Computed values

[r2SCAN on r2SCAN+rVV10 geometries] TiN(100) (clean surface), intact adsorbed SiI4, coverage = 0.86/nm2 (remark: partly dissociated, with a bond stretched by over 18%; at best metastable, as a reacted form is lower): surface work function in the presence of the adsorbate = 4.86 eV
[HSE06//r2SCAN+rVV10] one Pb atom adsorbed on Si(111) with each topmost Si atom capped by a single Cl (remark: the same calculation in r2SCAN+rVV10 missed its lab check on barriers; the program warned about an electronic state): minimum activation energy for surface diffusion by hopping = 0.406 eV
[rev-vdW-DF2] Ti_S in free-standing monolayer 1T-HfS2 (remark: depends on the cell's size; the same atoms are lower as another defect; a lower bound, as the guest's own compounds aren't counted; not checked against measurements): formation energy of the neutral defect (Hf-rich, Ti from hcp Ti) = 2.15 eV, formation energy of the neutral defect (S-rich, Ti from hcp Ti) = 4.51 eV
[r2SCAN+rVV10//rev-vdW-DF2] decomposition of adsorbed CH2CH to adsorbed CH2 and adsorbed CH on the Ir(100) surface (remark: the same calculation in rev-vdW-DF2 missed its lab check): forward barrier E_a,fwd, referenced to the adsorbed reactant = 0.84 eV
[DFT (r2SCAN)] cubic cobalt monoaluminide in Pm-3m, constant hydrostatic P = 4 GPa, tension ∥ [100], other σ_ij relaxed, σ and ε referenced to the state under P alone (remark: run without spin, though a magnetic state lies lower at the highest stress): lateral strain normal to both the tensile axis and [010] at 15% elongation = -4.3 %, lateral strain normal to both the tensile axis and [010] at 17.5% elongation = -5.1 %, lateral strain normal to both the tensile axis and [010] at 20% elongation = -5.8 %, lateral strain normal to both the tensile axis and [010] at 22.5% elongation = -6.5 %, lateral strain normal to both the tensile axis and [010] at 25% elongation = -7.1 %
[HSE06 ΔSCF on r2SCAN+rVV10 geometries] Si0.5Ge0.5(100) with OH and H coadsorbed at the Si and Ge sites, respectively, of every dimer, on alternate sides of the row, surface Ge atom (bonded to H, Si and Ge, and to Ru of the adsorbate; 1.4 Å below the adsorbate-free surface's top heavy atom) beside reacted RuO4 (split into O2Ru (on Ge and Si), O (on Si) and O (on Ge and Si)), coverage = 0.82/nm2 (remark: its lab check passed, but had no case like this; one random arrangement of the alloy; a 3p hole stands in for the 3d one; other products may be lower): binding energy E_b of the germanium 3d5/2 level with respect to the vacuum level of the surface without adsorbates (calibrated to one measured line) = 33.57 eV, Ge 3d5/2 relative binding energy (substrate line set to zero) = 0.15 eV
[HSE06-D3(BJ)//r2SCAN+rVV10] GaF3(01-12) at its fivefold site, reaction Ga(CF3COO)* + 2 F* → Ga vacancy + GaF2(CF3COO)(g) at a top Ga atom (originally bonded to 5 F), 2.01 nm² cell (remark: not checked against measurements): energy cost of releasing the etch product from the surface into the gas phase = 4.90 eV
[r2SCAN molecular dynamics] (0001) surface of α-quartz SiO2, originally bare and siloxane-terminated, then dosed with 3.5 HF per nm², recoil ejection of SiF(OH) from the surface, 19.79 eV recoil of SiF(OH) as a whole along the outward surface normal, 2 Si-O bonds to the surface, Si 2.08 Å below the highest atom, 1.44 nm² cell, 0 K, single trajectory, departing fragment = kicked atoms plus any ligands still attached, minus any atoms that broke away: kinetic energy of the departing fragment along the surface normal at t = 184.09 fs = 0.31 eV